{"compound": "Ru(10-10) surface carrying 6.5 adsorbed iodine atoms per nm², with no termination before adsorption", "system": "reaction I(g) → I(surface), surface unit cell of 0.92 nm²", "method": "r2SCAN+rVV10", "remark": "this method missed its lab check; its electronic state is in doubt; r2SCAN+rVV10's magnetism here may be an artefact", "mean reaction energy (from zero up to this coverage) [eV]": -3.55}
{"compound": "a-TiO2(001) (a = anatase), initially bare, with 7.0 O per nm² each replaced by 2 Cl", "system": "reaction O(surface) + Cl2(g) → 2 Cl(surface) + 1/2 O2(g), surface unit cell of 1.28 nm²", "method": "RPBE//r2SCAN+rVV10", "remark": "not checked against measurements; a rebuilt layer, which a real surface needn't reach; the starting surface has a lower form", "mean reaction energy (from zero up to this coverage) [eV]": -0.02}
{"compound": "initially unpassivated 4H-SiC(11-20) with 7.5 nm⁻² adsorbed Cl", "system": "reaction Cl(g) → Cl(surface), surface unit cell of 1.07 nm²", "method": "rev-vdW-DF2//r2SCAN+rVV10", "remark": "r2SCAN+rVV10 missed its lab check on metals", "mean reaction energy (from zero up to this coverage) [eV]": -3.49}
{"compound": "Nb(110) surface carrying 26.1 adsorbed hydrogen atoms per nm², with no termination before adsorption", "system": "reaction H(g) → H(surface), surface unit cell of 0.92 nm²", "method": "r2SCAN+rVV10", "remark": "this method missed its lab check", "mean reaction energy (from zero up to this coverage) [eV]": -3.15}